- Ca5Ni9P7 (P-6): GGA-PBE formation energy from the elements -0.8 eV per atom
- NaLaZr2O6 (Pmm2): SevenNet-0 (machine-learned potential) formation energy from the elements -3.1 eV per atom
- rock-salt LaN (Fm-3m): GGA-PBEsol formation energy from the elements -1.4 eV per atom [experiment: formation enthalpy = -72 kcal/mol (NaCl type)]
- halite (NaCl): PBE+SOC formation energy from the elements -1.9 eV per atom [experiment: formation enthalpy = -411.3 kJ/mol (cubic, 298 K)]
- Cs2AgInBr3Cl3 (Cmmm): r²SCAN formation energy from the elements -1.5 eV per atom
- Cd5HgSe6 (P-3m1): DFT-LDA formation energy from the elements -0.4 eV per atom
- tetragonal WSi2 (I4/mmm): GGA-PBE formation energy from the elements -0.3 eV per atom [experiment: formation enthalpy = -91.8 kJ/mol]
- SnPbSi2Ge4 (I-4): DFT-LDA formation energy from the elements 0.1 eV per atom
- LaAgSeTe (R3m): PET-OMat-S+D3(BJ) (machine-learned potential) formation energy from the elements -1.1 eV per atom
- HfCrN2 (P3m1): GGA-PBE (remark: doubtful: it includes the strain energy of another functional's geometry) formation energy from the elements -0.8 eV per atom
- Ni3Ag2Cu7 (P-4m2): GGA-PBEsol formation energy from the elements 0.1 eV per atom
- PtPd2NiSi4 (Pm): MACE-MPA-0 (machine-learned potential) formation energy from the elements -0.6 eV per atom
- Ba6GaN5 (P6_3/mcm): r2SCAN+D3(BJ) formation energy from the elements -0.7 eV per atom
- TiMoC2 (Pmm2): SevenNet-l3i5 (machine-learned potential) formation energy from the elements -0.3 eV per atom
- Er2Ti6Fe7In15 (C2): GGA-PBE formation energy from the elements 0.0 eV per atom
- ReMoO6 (P42_12): DFT-LDA (remark: doubtful) formation energy from the elements -2.1 eV per atom